Within DFT-LDA, SnGeSi4 [P3m1, No. 156] (at 2 GPa) (remark: doubtful: the gap is so narrow that the bands may be crossed or inverted) is found to have a calculated lowest direct bandgap of 0.208 eV.

KAgZn3O4 [Cm, No. 8] was studied in rev-vdW-DF2, where its calculated lowest direct bandgap equals 0.306 eV.